Simulation summary

| Crystal | Symmetry | Method | Result |
|---|---|---|---|
| Mg-Ga-Al compound MgGaAl₁₄ | Amm2 | r2SCAN meta-GGA | elastic modulus c11 128 GPa; elastic modulus c12 55.1 GPa; elastic modulus c13 57.0 GPa; elastic modulus c22 139 GPa; elastic modulus c23 59.8 GPa; elastic modulus c33 131 GPa |
| Sc₃Te₄ (scandium telluride) | Cmmm | r2SCAN+rVV10 | elastic modulus c44 28.5 GPa; elastic modulus c55 47.4 GPa; elastic modulus c66 28.2 GPa |
| Mg₂ScO₂(BO₃) | Pbam | r2SCAN meta-GGA | elastic modulus c44 54.1 GPa; elastic modulus c55 70.9 GPa; elastic modulus c66 123 GPa |
| C₁₈H₁₀N₄O₄Zn | P1̄ | r2SCAN+rVV10 | elastic modulus c44 4.5 GPa; elastic modulus c55 8.9 GPa; elastic modulus c66 8.3 GPa; elastic modulus c14 1.5 GPa; elastic modulus c15 -0.6 GPa; elastic modulus c16 -5.8 GPa |
| TlBi2Cl7 | P-1 | r2SCAN+rVV10 | elastic modulus c45 -3.0 GPa; elastic modulus c46 1.9 GPa; elastic modulus c56 0.1 GPa |
| SrGaH₅ (strontium gallium hydride) | Pnma | r2SCAN meta-GGA | elastic modulus c11 42.7 GPa; elastic modulus c12 16.1 GPa; elastic modulus c13 15.5 GPa; elastic modulus c22 67.5 GPa; elastic modulus c23 15.4 GPa; elastic modulus c33 44.8 GPa |
| YMgPt | P-62m | r2SCAN meta-GGA | elastic modulus c11 123 GPa; elastic modulus c12 73.0 GPa; elastic modulus c13 76.8 GPa; elastic modulus c33 121 GPa; elastic modulus c44 30.2 GPa |
| Pt₂AuB (platinum gold boride) | R3̄m | r2SCAN meta-GGA | elastic modulus c11 246 GPa; elastic modulus c12 137 GPa; elastic modulus c13 184 GPa; elastic modulus c33 263 GPa; elastic modulus c44 91.3 GPa; elastic modulus c14 33.5 GPa |